First-principles data

At the Boltzmann equation in r²SCAN level, Cs2Pb2O3 (I213) (temperature: 300) shows a mean lattice thermal conductivity in r2SCAN at 300 K of 0.83 W/(m K), a lattice thermal conductivity in its worst direction at 300 K by the Boltzmann equation in r2SCAN of 0.83 W/(m K), a ratio of the best direction's lattice thermal conductivity to the worst's at 300 K by the Boltzmann equation in r2SCAN of 1.00, a mean width of the phonons, as a share of their frequency, at 300 K by the Boltzmann equation in r2SCAN of 6.37 % and a share of the lattice thermal conductivity that is tunnelling between modes at 300 K by the Boltzmann equation in r2SCAN of 21.94 %.

At the r2SCAN meta-GGA level, K₂Rb₄O (I4/mmm) shows an energy of formation of -0.45 eV per atom.

At the r2SCAN meta-GGA level, ordered CsTa₀.₄Nb₀.₆O₂F₂ (I4/m) (remark: without LO-TO splitting) shows a top optical phonon of 950 cm⁻¹.

At the r²SCAN+rVV10 level, CsSb (Pnma) shows a density of 4.65 g/cm³, an energy above competing phases of 47 meV/atom, a cohesive energy of 2.36 eV/atom and a states at Fermi level of 0.34 per eV per atom. In the lab, CsSb (P212121) shows a density of 4.58 g/cm³ (X-ray).

According to HSE06 hybrid DFT, full-Heusler TiRu₂Ge has a calculated band gap of 0.68 eV.

According to r2SCAN meta-GGA, InPtTiLi (F-43m) (temperature: 600, carriers: holes, doping: 19) has a longitudinal modulus, as AMSET was given it of 219 GPa.

At the Boltzmann equation in PET-MAD, on a structure that the potential relaxed and DFT didn't level, Ti₂Na₂Cs₄O₇ (P2₁/c) (temperature: 300) shows a mean width of the phonons, as a share of their frequency, at 300 K by the Boltzmann equation in a learned potential of 8.25 %.

At the r²SCAN, with independent particles level, Re₃Zr₃O (Fd-3m) shows a film's extinction coefficient k at 193 nm of 2.65, a film's refractive index n at 193 nm of 1.42 and a thickness for an optical density of 3 at 193 nm of 41 nm.